{"compound": "Ca4FeO5", "space_group": "I4/m", "system": "(001) surface, 9.4 Å film", "method": "HSE06 hybrid DFT", "total magnetic moment per atom [μ_B/atom]": 0.4}